Simulation summary

Within r²SCAN+rVV10, the NO + holey h-BN system (one molecule on a free-standing single layer, six atoms of one ring removed, 6 rim atoms bearing one H apiece) (in its physisorption well) (remark: the molecule can also react with the sheet) is found to have a distance of its centre of mass from the sheet's mid-plane of 2.37 Å, a lateral distance of its centre of mass from the defect's centre of 0.88 Å, an angle between the line from the molecule's N to its O and the normal that points away from the sheet of 99 degrees, a Bader charge of the molecule of -0.01 e, a shortest distance from the molecule's N to the sheet's B of 3.05 Å and a shortest distance from the molecule's N to the sheet's H of 2.89 Å.